* pyrochlore lutetium stannate, temperature: 300, mass of: Lu, mass: 40.0: Boltzmann equation in r²SCAN, with Lu's mass set to 40 share of the lattice thermal conductivity that is tunnelling between modes at 300 K by the Boltzmann equation in r2SCAN, with one element's mass changed 19.39 %, share of the heat-carrying phonons' scattering that is by four-phonon collisions at 300 K by the Boltzmann equation in r2SCAN, with one element's mass changed 15.7 %, free path beyond which half of the heat is carried at 300 K by the Boltzmann equation in r2SCAN, with one element's mass changed 46.8 nm, lattice thermal conductivity along a at 300 K by the Boltzmann equation in r2SCAN, with one element's mass changed 3.87 W/(m K), lattice thermal conductivity along b at 300 K by the Boltzmann equation in r2SCAN, with one element's mass changed 3.87 W/(m K), lattice thermal conductivity along c at 300 K by the Boltzmann equation in r2SCAN, with one element's mass changed 3.87 W/(m K)
* GeInSe₃ (P3̄1m), temperature: 300, mass of: Se, mass: 127.6: Boltzmann equation in r²SCAN+rVV10, with Se's mass set to 127.6 share of the lattice thermal conductivity that is tunnelling between modes at 300 K by the Boltzmann equation in r2SCAN, with one element's mass changed 3.46 %, share of the heat-carrying phonons' scattering that is by four-phonon collisions at 300 K by the Boltzmann equation in r2SCAN, with one element's mass changed 6.4 %, free path beyond which half of the heat is carried at 300 K by the Boltzmann equation in r2SCAN, with one element's mass changed 48.8 nm, lattice thermal conductivity along a at 300 K by the Boltzmann equation in r2SCAN, with one element's mass changed 4.33 W/(m K), lattice thermal conductivity along b at 300 K by the Boltzmann equation in r2SCAN, with one element's mass changed 4.33 W/(m K), lattice thermal conductivity along c at 300 K by the Boltzmann equation in r2SCAN, with one element's mass changed 1.11 W/(m K)